Computed values

## FrLiHgSe2 (I-4m2, tetragonal), (100) surface, film thickness 6.6 Å
HSE03 results
calculated Eg: 1.6 eV

## Ta8Co (I4/mmm, tetragonal), (110) surface, film thickness 6.8 Å
r2SCAN results
calculated Eg: 0.0 eV

## orthorhombic TlO4Cl, (001) surface, film thickness 3.7 Å
TASK results
calculated Eg: 6.2 eV

## CaNi2Ga2 (P4/nmm, tetragonal), (100) surface, film thickness 6.2 Å
r2SCAN results
calculated Eg: 0.0 eV

## HfZr3Ir4Sb4 (P-42m, tetragonal)
LAK results
calculated Eg: 0.0 eV

## YNiSn (P-62m, hexagonal), (10-10) surface, film thickness 12.5 Å
HSE06 results
calculated Eg: 0.0 eV

## Ni2AgSi, (110)-cut slab, ca. 8 Å thick, in the ordered crystal's own setting, outermost Ag sites occupied by Au
PBEsol results
calculated Eg: 0.0 eV

## Pd4Ag2Hg (Immm, orthorhombic)
OFR2 results
calculated Eg: 0.0 eV

## La2Sc2Sb2P (I4/mmm, tetragonal), (100) surface, film thickness 7.2 Å
HSE06 results
calculated Eg: 0.0 eV

## Hf2TiO6 (P42/mnm, tetragonal), (001) surface, film thickness 14.0 Å
HISS results
calculated Eg: 4.7 eV

## V3C2 (R-3c, rhombohedral), (0001) surface, film thickness 6.8 Å
PBEsol results
calculated Eg: 0.0 eV

## LaCoGeN (P4/nmm)
HSE06 results
calculated Eg: 0.0 eV

## AlB2N2P (I-4m2)
HISS results
calculated Eg: 2.6 eV

## Co2Si3 (P-3m1, trigonal), (0001) surface, film thickness 9.3 Å
PBEsol results
calculated Eg: 0.0 eV

## HfZr2TiS8 (P2, monoclinic), ultrathin sheet, 1-layer-thick film
LDA results
calculated Eg: 0.7 eV

## Sn (P63/mmc, hexagonal), (0001) surface, 22.7 Å thick hydrogen-passivated film
PBEsol+D3 results
calculated Eg: 0.0 eV
experiment: bulk Sn (α): band gap 0.0 eV (300 K, direct)